Simulation summary

[DFT-r2SCAN] Al_In with added H near the a-HfO2/a-In2O3 interface, 3.0 Å from interface 1 on the amorphous In2O3 side (remark: one site in one model; its depth differs with its charge; not checked against measurements): Eb (positive if bound) vs. interstitial H 4.9 Å into amorphous In2O3, EF at the valence band maximum of amorphous In2O3 = -0.19 eV, binding energy relative to interstitial H 4.9 Å into amorphous In2O3, bound positive, midgap Fermi level of amorphous In2O3 = -0.19 eV